Simulation summary

BaSbTe3 [P212121], (010) surface by r2SCAN -> ionization potential 4.91 eV
rhombohedral Ba3W2O9 [R-3c] by HSE06 -> calculated minimum vertical gap between the valence and conduction bands 5.07 eV, calculated E_g (with SOC) 4.97 eV
cubic Ba2Si3O6(TeO3)2 [P2_13] by HSE06 -> calculated bandgap energy 5.27 eV
tetragonal TaMo(114) surface [P4/nmm] by r2SCAN -> workfunction 3.88 eV
rhombohedral K5Ba2Te3 [R3m] by r²SCAN+rVV10 -> reflectance contrast between polarisations at 633 nm 0 points
tetragonal Ba7O6 [I4/mmm] by r2SCAN -> minimum principal-axis plasma energy ħω_p,min 1.14 eV, ratio of the two largest principal plasma energies (smaller/larger) 1, integrated solar absorptance A_sol of an optically flat surface 79 %, negative of the ratio of the real to the imaginary part of the permittivity at 1550 nm 1.04, reflectance (1550 nm) 40 %, reflectance contrast between polarisations at 1550 nm 45 points
tetragonal Sc6CrS8 [I4/mmm] by r2SCAN -> crystal density 3.45 g/cc, E_hull (compound itself excluded from the hull) 67 meV/atom, E_coh per atom 5.41 eV per atom, N(E_F) 0.33 per eV per atom
aluminum antimonide, temperature: 300, grain: 20 by Boltzmann equation in PET-MAD, on a structure that the potential relaxed and DFT didn't -> direction-averaged κ_L for 20 nm grains at room temperature from the phonon BTE with an MLIP 5.14 W/(m K)
(SF3)(BF4) [P213] by HSE06 -> calculated minimum vertical gap between the valence and conduction bands 7.73 eV
PbMnVO5 [Pbam], temperature: 300 by Boltzmann equation in r²SCAN (remark: without scattering by spins) -> orientation-averaged phonon thermal conductivity at room temperature from r²SCAN Boltzmann transport calculations 1.99 W/(m K), 300 K lattice thermal conductivity (LTC) in the lowest-κ direction from r2SCAN Boltzmann transport calculations 1.66 W/(m K), ratio of maximum to minimum directional lattice thermal conductivity at room temperature from the Boltzmann transport equation with the r2SCAN functional 1.40
rhombohedral Mg3W2Mo3N10(11-20) surface [R3m] by r2SCAN -> ionization potential 3.70 eV
hexagonal CsBaSb [P-62m] by r2SCAN -> bulk modulus K 18 GPa
NiCu4Zn4 [I4/mmm] by r2SCAN -> bulk modulus K 143 GPa
Sr2MgH4F2 [I4/mmm] by r2SCAN -> m*_DOS,e 1.44 m_e, hole density-of-states effective mass 0.92 m_e, minimum energy separation to the next conduction band for states near the CBM 1.32 eV, electron effective mass in the lightest direction 0.34 m_e, splitting between the spin-up and spin-down conduction band minima 0.00 eV, vertical energy gap from the conduction band edge to the next band up 1.35 eV
tetragonal FeNiSi4(112) surface [I4_1/amd], no spin by r2SCAN -> workfunction 5.12 eV
tetragonal PdPtBe4 [P4/mmm] by r2SCAN -> average volume per atom 10.3 A^3/atom
orthorhombic Ba2CaLa2Ce3O12 [Amm2] by HSE06 -> calculated minimum vertical gap between the valence and conduction bands 3.96 eV
orthorhombic palladium diselenide by r²SCAN+rVV10 -> crystal density 6.67 g/cc, E_hull (compound itself excluded from the hull) 8 meV/atom, E_coh per atom 3.58 eV per atom; vs experiment: density = 6.77 g/cm³ (distorted pyrite-type orthorhombic)
cubic VIrGe [F-43m] by HSE06 -> calculated bandgap energy 1.25 eV
BiIn4Te3 [Pm-3m], (310) surface by r²SCAN+rVV10 -> surface energy 0.50 J/m²
cubic Fe3PdN [Pm-3m] by r2SCAN -> average volume per atom 11.4 A^3/atom
Ag2Ga2TeS3 [C2] by strained cells' levels (r²SCAN, without spin-orbit coupling) -> valence-band deformation potential 2.2 eV
orthorhombic ditellurium pentoxide [Pna2_1] by HSE06 -> calculated minimum vertical gap between the valence and conduction bands 3.26 eV, crystal density 5.50 g/cc, E_hull (compound itself excluded from the hull) -10 meV/atom; vs experiment: Te2O5 (P21): density = 5.69 g/cm³
monoclinic KIr2O4 [P2_1/m] by r2SCAN (remark: the magnetic order is undecided) -> net spin moment 0.00 μB per atom